Simulation summary

Calculations on the (11-20) surface of hexagonal CoAg2Sn2 (P-6m2, hexagonal) (6.6 Å film) with GGA-PBEsol yield a surface energy of 1.06 J/m2.
With r²SCAN, we obtain for the (11-20) surface of hexagonal Y2ScAlO6 (P-6m2, hexagonal) (7.0 Å film) (remark: doubtful: it includes the strain energy of another functional's geometry) a surface energy of 1.18 J/m2.
Calculations on the (111) surface of MnCo3 (Pm-3m) (3.9 Å film) with PET-OMat-S (machine-learned potential) yield a surface energy of 2.18 J/m2.
With MACE-MPA-0 (machine-learned potential), we obtain for the (110) surface of CsCl-type RuSi (Pm-3m, cubic) (12.5 Å film) a surface energy of 1.68 J/m2.
Calculations on the (010) surface of monoclinic GaAlAs2 (Cm, monoclinic) (4.0 Å film) with PET-OMat-S (machine-learned potential) yield a surface energy of 0.51 J/m2.
With WC, we obtain for the (001) surface of B20 CoSi (P213, cubic) (4.4 Å film) (remark: doubtful: it includes the strain energy of another functional's geometry) a surface energy of 2.37 J/m2.
With GGA-PBE, we obtain for the (10-10) surface of hexagonal WSiC2 (P63mc, hexagonal) (10.8 Å film) a surface energy of 1.52 J/m2.
Calculations on the (11-20) surface of trigonal GaAlNP (P3m1, trigonal) (7.0 Å film) with r²SCAN yield a surface energy of 0.44 J/m2.
With GGA-PBE, we obtain for the (010) surface of HfSiO4 (Cmmm) (9.8 Å film) a surface energy of 1.35 J/m2.
Calculations on the (100) surface of Pt2GeSi (Pmma) (9.9 Å film) with GGA-PBE yield a surface energy of 0.54 J/m2.
Calculations on the (10-10) surface of Ag2In3 (P-3m1) (8.1 Å film) with vdW-DF-cx (remark: doubtful: it includes the strain energy of another functional's geometry) yield a surface energy of 0.86 J/m2.
Calculations on the (001) surface of rutile GeO2 (P42/mnm, tetragonal) (7.3 Å film) with MACE-MPA-0 (machine-learned potential) yield a surface energy of 1.96 J/m2.
With LDA, we obtain for the (11-20) surface of rhombohedral GeSe (21.5 Å film) (remark: doubtful: it includes the strain energy of another functional's geometry) a surface energy of 0.48 J/m2.
Calculations on the (100) surface of tetragonal ThSb2 (P4/nmm, tetragonal) (4.4 Å film) with PET-MAD-S 1.6 (machine-learned potential) yield a surface energy of 0.81 J/m2.
Calculations on the (11-20) surface of rhombohedral GaAlSb2 (R3m, rhombohedral) (8.7 Å film) with PBE+D3(BJ) (remark: doubtful: it includes the strain energy of another functional's geometry) yield a surface energy of 0.73 J/m2.
Calculations on the (11-20) surface of Pb2SnCd2S5 (R3m) (6.0 Å film) with LDA (remark: doubtful: it includes the strain energy of another functional's geometry) yield a surface energy of 0.62 J/m2.